With r2SCAN, we obtain for triclinic Mn2CoNiSe4 (P1, No. 1) (remark: the magnetic order is undecided) a largest local moment of 4.19 μ_B and a spontaneous magnetization of 0.32 T.
Calculations on GdRh2Si (Pnma) with r2SCAN (remark: the magnetic order is undecided) yield a largest local moment of 7.02 μ_B, a spontaneous magnetization of 1.23 T, a Fermi-level spin polarization magnitude of 4 % and an E(lowest non-FM order) − E(FM) of 1 meV per magnetic atom.